Relaxed structures from a DFT study of Mg on Al's site at the As core of the 30° Shockley partial in AlAs (F-43m)

They can include metastable forms and reference structures, such as a clean host or a free molecule. Learned potentials proposed many of the starting structures, and made any amorphous part.

The defect in the dipole's cell (Al287As288Mg, charge -1), relaxed in r2SCAN:
576
Lattice="21.4726 -19.6914 0.9582 20.3661 19.6914 -0.876 0 0 16.0645" pbc="T T T"
As 12.51 9.4 -0.374
Al 14.842 10.217 -0.259
Al 28.775 10.251 -0.309
As 17.219 6.137 -0.209
As 24.189 6.138 -0.166
Al 19.537 6.951 -0.17
Al 26.492 6.968 -0.212
As 19.514 9.409 -0.187
As 26.469 9.413 -0.225
Al 21.834 10.228 -0.176
As 14.868 12.69 -0.24
Al 17.204 13.502 -0.161
Al 24.157 13.509 -0.168
As 21.95 2.859 -0.086
Al 24.247 3.686 -0.099
As 21.837 12.682 -0.144
As 17.258 15.965 -0.079
As 24.178 15.953 -0.091
Al 22.092 0.404 0.037
Al 19.596 16.801 -0.046
Al 13.014 -2.916 0.235
Al 26.888 -2.879 0.25
As 29.336 -6.965 0.393
Al 10.76 -6.32 0.441
As 10.793 -3.93 0.429
As 31.688 -3.621 0.405
Al 31.664 -6.116 0.488
As 8.409 -7.01 0.601
Al 6.121 -2.875 0.715
Al 34.043 -2.829 0.813
As 6.199 -0.463 0.951
Al 3.978 0.396 0.979
As 41.202 -0.425 1.058
Al 38.927 0.418 1.105
As 34.175 -0.368 1.166
As 4.258 2.861 1.23
Al 6.648 3.63 1.355
As 6.66 6.119 1.391
Al 34.542 3.77 1.478
As 34.589 6.208 1.519
As 9.672 -0.65 1.64
Al 9.004 6.908 1.556
Al 11.344 10.245 1.611
As 11.443 2.789 1.669
As 32.233 3.03 1.651
As 13.71 6.128 1.706
Al 29.946 7.031 1.676
As 29.944 9.461 1.682
Al 13.749 3.656 1.775
As 20.712 6.138 1.846
As 27.66 6.154 1.788
Al 16.033 6.945 1.785
Al 23.024 6.96 1.843
As 16.022 9.411 1.76
As 23 9.413 1.828
Al 18.348 10.226 1.818
Al 25.314 10.243 1.792
As 18.363 12.688 1.848
As 25.316 12.69 1.822
As 18.467 2.864 1.889
As 25.414 2.861 1.916
Al 20.774 3.681 1.91
Al 27.703 3.703 1.866
Al 20.689 13.511 1.872
Al 23.057 16.81 1.937
As 16.351 -0.417 2.049
As 30.072 -0.435 1.983
Al 11.832 0.34 1.953
Al 18.633 0.409 2.037
As 20.729 15.969 1.951
As 23.251 -0.423 2.066
Al 25.54 0.408 2.053
As 18.745 -16.815 2.198
Al 21.074 -15.986 2.172
As 21.142 -13.525 2.247
As 21.081 -3.692 2.185
Al 16.448 -2.872 2.184
Al 23.391 -2.879 2.196
Al 16.536 -12.678 2.307
Al 23.475 -12.712 2.266
As 16.535 -10.229 2.332
As 23.491 -10.248 2.287
Al 18.851 -9.416 2.286
Al 25.822 -9.443 2.338
As 18.826 -6.962 2.267
As 25.808 -6.977 2.304
Al 14.194 -6.162 2.323
Al 21.14 -6.149 2.253
As 14.162 -3.714 2.257
As 28.089 -3.7 2.289
Al 30.406 -2.851 2.334
Al 32.201 0.678 2.303
Al 28.134 -6.165 2.377
Al 9.615 -2.998 2.361
As 30.496 -10.291 2.47
Al 11.91 -9.464 2.451
As 11.91 -7.042 2.459
As 32.838 -6.957 2.522
Al 7.261 -6.152 2.627
Al 35.18 -6.17 2.717
As 7.271 -3.714 2.696
As 35.236 -3.7 2.796
Al 37.594 -2.891 2.898
As 2.784 -0.42 2.963
Al 0.521 0.418 3.008
As 37.794 -0.432 3.099
Mg 7.673 0.273 3.07
Al 35.51 0.386 3.167
As 7.857 2.86 3.357
As 35.663 2.859 3.431
Al 33.434 7.03 3.546
Al 10.185 3.604 3.614
As 10.204 6.097 3.587
As 12.522 9.424 3.641
Al 31.136 3.847 3.693
As 31.107 6.272 3.674
Al 12.518 6.943 3.691
Al 28.78 10.269 3.704
As 14.959 2.859 3.821
As 17.217 6.138 3.81
Al 19.536 6.952 3.847
Al 26.496 6.977 3.799
As 19.516 9.411 3.829
As 26.474 9.424 3.79
Al 14.852 10.229 3.757
Al 21.836 10.233 3.839
As 14.874 12.699 3.776
Al 24.162 13.518 3.842
As 21.948 2.86 3.933
As 28.89 2.869 3.852
Al 17.272 3.677 3.877
Al 24.247 3.687 3.916
As 24.192 6.141 3.852
As 21.842 12.687 3.87
Al 17.209 13.508 3.86
As 17.263 15.97 3.946
As 24.191 15.963 3.916
Al 15.146 0.403 4.024
Al 28.992 0.398 4.027
Al 19.602 16.805 3.978
As 12.874 -0.434 4.064
As 19.787 -0.414 4.069
As 26.702 -0.422 4.081
Al 22.083 0.406 4.061
As 22.217 -16.812 4.168
Al 17.606 -15.985 4.221
Al 24.57 -16 4.191
As 17.603 -3.686 4.208
As 24.577 -3.698 4.223
Al 12.975 -2.885 4.247
Al 19.905 -2.869 4.182
As 17.675 -13.525 4.295
As 24.632 -13.53 4.271
Al 19.996 -12.703 4.263
Al 26.979 -12.735 4.347
As 20.008 -10.243 4.289
Al 15.377 -9.406 4.348
Al 22.33 -9.43 4.292
As 15.351 -6.959 4.336
As 22.311 -6.969 4.268
Al 24.632 -6.159 4.298
Al 17.659 -6.139 4.274
Al 26.891 -2.875 4.264
As 26.998 -10.256 4.356
As 29.343 -6.959 4.404
Al 10.731 -6.186 4.449
As 10.709 -3.76 4.417
As 31.701 -3.597 4.395
As 13.068 -10.227 4.455
Al 29.333 -9.446 4.456
Al 31.669 -6.098 4.494
As 8.413 -6.988 4.609
Al 34.081 -2.868 4.807
Al 6.133 -2.845 4.762
Al 32.283 0.678 4.905
As 6.124 -0.432 5
Al 3.921 0.416 5.007
As 41.22 -0.422 5.099
Al 38.942 0.414 5.136
As 34.416 -0.448 5.206
As 4.253 2.877 5.234
Al 6.648 3.658 5.309
As 6.658 6.139 5.413
Al 34.577 3.778 5.456
As 34.605 6.214 5.521
Al 9.008 6.915 5.563
Al 11.345 10.249 5.626
As 9.41 -0.54 5.727
As 11.428 2.813 5.679
As 32.291 3.008 5.664
As 13.707 6.131 5.723
Al 29.949 7.047 5.694
As 29.942 9.481 5.705
Al 13.738 3.658 5.798
Al 27.71 3.707 5.838
As 27.664 6.162 5.8
Al 16.031 6.946 5.804
As 16.023 9.413 5.778
As 22.998 9.413 5.844
Al 18.35 10.227 5.835
Al 25.311 10.242 5.807
As 25.309 12.688 5.836
As 18.458 2.863 5.908
As 25.42 2.865 5.928
Al 20.767 3.68 5.927
As 20.709 6.137 5.864
Al 23.021 6.96 5.857
As 18.369 12.689 5.866
Al 20.697 13.514 5.888
Al 23.077 16.817 5.949
As 30.302 -0.358 6.031
Al 11.602 0.355 6.024
As 20.745 15.972 5.971
As 16.292 -0.41 6.071
As 23.257 -0.42 6.085
Al 18.592 0.408 6.054
Al 25.549 0.411 6.068
As 18.749 -16.815 6.209
Al 21.077 -15.985 6.184
As 21.084 -3.69 6.2
Al 16.417 -2.863 6.203
Al 23.394 -2.876 6.211
As 21.148 -13.524 6.262
Al 16.548 -12.671 6.315
Al 23.48 -12.71 6.278
As 16.542 -10.223 6.343
As 23.499 -10.244 6.302
Al 18.857 -9.412 6.3
Al 25.829 -9.433 6.35
As 18.829 -6.958 6.281
As 25.823 -6.964 6.318
Al 14.174 -6.134 6.342
Al 21.143 -6.147 6.268
As 14.121 -3.686 6.279
As 28.125 -3.674 6.295
Al 30.445 -2.807 6.33
Al 28.151 -6.147 6.387
Al 9.533 -2.845 6.408
As 30.497 -10.285 6.487
Al 11.89 -9.396 6.465
As 11.867 -6.953 6.477
As 32.837 -6.953 6.534
Al 7.257 -6.175 6.639
Al 35.183 -6.183 6.74
As 7.265 -3.749 6.707
As 35.238 -3.715 6.822
Al 37.594 -2.893 6.922
Al 7.489 0.355 6.899
As 2.794 -0.414 7.017
As 37.805 -0.432 7.147
Al 0.53 0.422 7.056
Al 35.549 0.449 7.182
As 7.798 2.812 7.341
As 35.686 2.897 7.438
Al 33.44 7.03 7.537
Al 10.169 3.571 7.622
As 10.176 6.071 7.606
Al 31.115 3.801 7.651
As 31.123 6.233 7.676
Al 12.502 6.922 7.708
As 12.512 9.409 7.657
Al 28.781 10.277 7.727
As 14.946 2.857 7.84
As 17.213 6.136 7.828
Al 26.495 6.979 7.81
As 19.518 9.413 7.847
As 26.475 9.428 7.806
Al 14.846 10.218 7.777
As 14.874 12.689 7.799
As 21.948 2.861 7.946
As 28.866 2.898 7.861
Al 17.262 3.674 7.896
Al 24.248 3.69 7.923
As 24.191 6.144 7.866
Al 19.533 6.953 7.863
Al 21.838 10.237 7.855
As 21.851 12.695 7.888
Al 17.21 13.502 7.877
Al 24.174 13.527 7.86
As 24.214 15.981 7.937
Al 29.046 0.455 7.979
As 17.267 15.966 7.965
Al 19.609 16.801 7.995
As 12.77 -0.418 8.102
As 19.781 -0.415 8.069
As 26.764 -0.415 8.08
Al 15.072 0.4 8.055
Al 22.079 0.406 8.069
As 22.219 -16.807 8.185
Al 17.636 -15.973 8.237
Al 24.571 -15.993 8.196
As 17.596 -3.687 8.213
As 24.594 -3.691 8.234
Al 19.9 -2.87 8.192
As 17.685 -13.516 8.308
As 24.631 -13.525 8.29
Al 20.006 -12.698 8.278
As 20.015 -10.239 8.303
Al 22.338 -9.426 8.306
As 15.347 -6.959 8.339
As 22.32 -6.964 8.282
Al 24.642 -6.154 8.311
Al 17.656 -6.14 8.283
Al 12.931 -2.863 8.28
Al 26.913 -2.874 8.268
Al 26.973 -12.718 8.36
As 13.062 -10.221 8.445
As 26.995 -10.245 8.373
Al 15.376 -9.406 8.355
As 29.34 -6.958 8.421
As 31.686 -3.612 8.41
Al 29.332 -9.445 8.472
Al 10.694 -6.098 8.489
Al 31.668 -6.114 8.512
As 10.63 -3.644 8.48
As 8.405 -6.979 8.635
Al 6.178 -2.875 8.753
Al 34.049 -2.904 8.814
As 6.344 -0.422 8.941
Al 4.052 0.409 8.996
As 34.316 -0.431 9.139
As 41.219 -0.427 9.132
Al 38.948 0.421 9.17
As 4.25 2.874 9.247
Al 6.617 3.665 9.323
As 6.657 6.14 9.416
Al 34.607 3.787 9.465
As 34.599 6.217 9.524
Al 32.254 0.672 9.559
Al 9.005 6.912 9.585
Al 11.344 10.242 9.644
As 11.401 2.791 9.697
As 32.278 3.047 9.677
As 13.696 6.116 9.742
Al 29.956 7.023 9.697
As 29.947 9.458 9.713
Al 13.723 3.64 9.816
As 27.663 6.164 9.814
Al 16.022 6.938 9.822
As 16.019 9.406 9.797
Al 25.311 10.243 9.822
As 18.457 2.861 9.921
As 25.415 2.863 9.939
Al 20.766 3.68 9.939
Al 27.694 3.717 9.86
As 20.708 6.137 9.878
Al 23.019 6.961 9.871
As 22.998 9.415 9.86
Al 18.347 10.224 9.852
As 18.369 12.688 9.884
As 25.312 12.691 9.858
Al 20.698 13.513 9.905
As 20.751 15.973 9.989
Al 23.086 16.814 9.97
As 16.298 -0.418 10.061
As 23.277 -0.42 10.081
As 30.192 -0.409 10.085
Al 11.586 0.345 10.14
Al 18.593 0.405 10.052
Al 25.572 0.412 10.064
As 18.757 -16.811 10.233
Al 21.087 -15.983 10.206
As 21.09 -3.69 10.207
Al 16.414 -2.87 10.21
Al 23.401 -2.876 10.22
As 21.148 -13.522 10.282
Al 16.551 -12.673 10.326
Al 23.48 -12.708 10.298
As 23.497 -10.243 10.321
Al 18.858 -9.414 10.311
As 18.832 -6.961 10.288
As 25.82 -6.965 10.337
Al 14.176 -6.145 10.35
Al 21.146 -6.147 10.279
As 14.119 -3.699 10.279
As 28.116 -3.682 10.317
As 16.542 -10.227 10.35
Al 25.827 -9.434 10.371
Al 28.148 -6.157 10.407
Al 30.449 -2.876 10.371
As 30.495 -10.289 10.504
Al 11.892 -9.41 10.46
As 11.869 -6.967 10.463
As 32.835 -6.959 10.553
Al 9.56 -2.848 10.604
Al 7.259 -6.167 10.666
As 7.271 -3.733 10.743
Al 35.178 -6.18 10.755
As 35.224 -3.702 10.836
Al 37.585 -2.897 10.933
As 2.863 -0.414 10.997
Al 7.486 0.395 10.985
As 37.742 -0.429 11.143
Al 0.572 0.415 11.054
As 9.65 -0.533 11.249
Al 35.487 0.466 11.189
As 7.769 2.849 11.351
As 35.671 2.905 11.462
Al 10.155 3.56 11.642
As 10.172 6.062 11.626
Al 33.444 7.013 11.552
Al 31.085 3.804 11.71
As 31.121 6.23 11.695
Al 12.498 6.915 11.727
As 12.51 9.403 11.675
Al 28.78 10.254 11.736
As 17.212 6.133 11.843
Al 26.491 6.976 11.826
As 26.472 9.421 11.82
Al 14.841 10.22 11.793
As 14.867 12.695 11.816
As 14.953 2.841 11.854
As 28.843 2.897 11.883
Al 17.265 3.672 11.911
Al 24.242 3.689 11.937
As 24.189 6.141 11.879
Al 19.532 6.95 11.879
As 19.515 9.409 11.862
Al 21.836 10.232 11.872
As 21.847 12.689 11.905
Al 17.205 13.504 11.891
Al 24.168 13.519 11.881
As 21.947 2.859 11.956
As 17.257 15.971 11.978
As 24.205 15.973 11.963
Al 19.6 16.803 12.006
As 12.902 -0.449 12.137
As 19.798 -0.418 12.061
As 26.73 -0.424 12.103
Al 15.17 0.386 12.087
Al 22.089 0.404 12.064
Al 28.994 0.462 12.064
As 22.225 -16.813 12.205
Al 24.573 -16.001 12.223
As 17.606 -3.695 12.215
Al 19.907 -2.873 12.198
Al 17.634 -15.971 12.256
As 17.676 -13.515 12.326
As 24.632 -13.532 12.306
Al 20.001 -12.698 12.296
As 20.009 -10.239 12.319
Al 22.333 -9.427 12.324
As 15.354 -6.973 12.343
As 22.314 -6.965 12.298
Al 24.636 -6.156 12.33
Al 17.661 -6.147 12.292
As 24.586 -3.693 12.251
Al 12.979 -2.896 12.311
Al 26.905 -2.882 12.294
Al 26.974 -12.733 12.379
As 26.994 -10.257 12.39
As 13.067 -10.245 12.44
Al 15.379 -9.419 12.366
As 29.336 -6.965 12.442
As 31.682 -3.626 12.448
Al 29.33 -9.453 12.492
Al 10.737 -6.214 12.524
Al 31.665 -6.128 12.535
As 10.715 -3.792 12.541
As 8.413 -7.005 12.647
Al 6.162 -2.876 12.781
Al 34.043 -2.897 12.843
As 6.279 -0.419 12.963
Al 4.006 0.408 13.045
As 41.198 -0.421 13.113
As 34.284 -0.42 13.167
Al 38.911 0.42 13.172
As 4.244 2.871 13.277
Al 6.613 3.657 13.366
As 6.655 6.133 13.442
Al 34.594 3.784 13.507
As 34.592 6.215 13.551
Al 9.004 6.905 13.606
Al 32.236 0.673 13.704
As 11.391 2.754 13.711
As 32.264 3.05 13.715
Al 29.946 7.02 13.722
As 29.944 9.451 13.728
Al 11.342 10.239 13.662
Al 13.723 3.617 13.828
As 13.69 6.098 13.757
As 27.654 6.162 13.83
Al 16.018 6.929 13.836
As 16.015 9.399 13.809
Al 25.307 10.229 13.84
As 18.472 2.862 13.934
Al 27.677 3.718 13.895
As 20.711 6.136 13.893
Al 23.022 6.956 13.888
As 22.994 9.407 13.876
Al 18.343 10.219 13.866
As 18.363 12.682 13.896
As 25.302 12.673 13.875
Al 20.69 13.508 13.92
As 25.399 2.861 13.954
Al 20.776 3.681 13.956
As 20.735 15.966 13.998
Al 23.063 16.809 13.988
As 16.396 -0.429 14.074
As 23.243 -0.425 14.095
As 30.161 -0.42 14.111
Al 11.621 0.303 14.112
Al 18.662 0.409 14.068
Al 25.528 0.409 14.084
Al 21.081 -15.988 14.224
As 21.081 -3.693 14.223
Al 16.455 -2.883 14.226
Al 23.391 -2.879 14.237
As 18.745 -16.813 14.252
As 21.142 -13.525 14.297
Al 16.544 -12.675 14.349
Al 23.477 -12.714 14.315
As 23.493 -10.248 14.336
Al 18.852 -9.415 14.33
As 18.826 -6.962 14.306
Al 21.14 -6.149 14.297
As 14.172 -3.732 14.295
As 28.105 -3.687 14.341
As 16.535 -10.229 14.37
Al 25.824 -9.441 14.387
As 25.814 -6.971 14.354
Al 14.201 -6.177 14.366
Al 28.142 -6.161 14.428
Al 30.438 -2.883 14.409
As 30.494 -10.294 14.522
Al 11.913 -9.483 14.477
As 11.92 -7.066 14.477
As 32.834 -6.963 14.574
Al 9.573 -3.048 14.604
Al 7.252 -6.206 14.674
Al 35.173 -6.167 14.775
As 7.246 -3.779 14.756
As 35.213 -3.688 14.867
Al 37.575 -2.889 14.95
As 2.799 -0.42 15.011
Al 0.532 0.419 15.053
Al 7.347 0.362 15.064
As 9.568 -0.653 15.189
As 37.715 -0.421 15.159
Al 35.438 0.455 15.277
As 7.779 2.81 15.381
As 35.656 2.902 15.498
As 10.173 6.05 15.642
Al 33.437 7.003 15.592
Al 10.171 3.544 15.67
As 31.109 6.234 15.713
Al 12.498 6.912 15.741
Al 31.075 3.808 15.758
As 14.97 2.85 15.865
As 28.831 2.891 15.895
Al 17.279 3.677 15.922
As 13.011 -0.464 16.052
As 19.803 -0.417 16.106
As 26.679 -0.425 16.106
Al 15.243 0.4 16.055
Al 28.942 0.449 16.073
As 22.221 -16.812 16.222
As 17.615 -3.696 16.248
Al 19.914 -2.873 16.224
Al 17.615 -15.975 16.277
Al 24.574 -16.001 16.256
As 17.67 -13.517 16.346
As 24.63 -13.532 16.323
Al 19.995 -12.701 16.313
As 20.004 -10.241 16.337
Al 22.328 -9.43 16.34
As 22.307 -6.969 16.315
Al 24.629 -6.161 16.347
Al 17.664 -6.149 16.318
As 24.573 -3.699 16.268
Al 26.973 -12.734 16.404
As 26.993 -10.258 16.407
Al 15.378 -9.423 16.393
As 15.36 -6.977 16.376
As 13.07 -10.257 16.484
Al 29.329 -9.45 16.507
